{"formula": "Co", "sg": "No. 194", "case": "sheared along [0001] on (10-10), cell otherwise free to relax", "xc": "PBEsol", "shortest Co–Co bond length at peak stress among bonds present in the unstrained crystal [angstrom]": 2.36, "longest Co–Co bond length at peak stress (bonds as defined in the unstrained crystal) [angstrom]": 2.62}